formula; system; method; remark; isotropic HFCC (139La) of the atom with the largest spin population, charge state +1 [MHz]
O vacancy with 2 added H atoms near the amorphous La2O3/amorphous SiO2 interface; 1.8 Å into the amorphous La2O3 from interface 1; HSE06 hybrid DFT; "one site in one model; this method missed its lab check"; 235.5